At the r2SCAN meta-GGA level, the (101) surface of Zr3Fe2Au (space group P4/mmm) (5.9 Å film) (remark: doubtful: the cells may be in different spin or electronic states, so their differences needn't come from the stated change) shows a vacuum work function of 3.94 eV.

According to r2SCAN meta-GGA, monoclinic FePd6Zn5(1 0 0) (space group C2/m) (19.6 Å thin film) has a vacuum work function of 4.72 eV.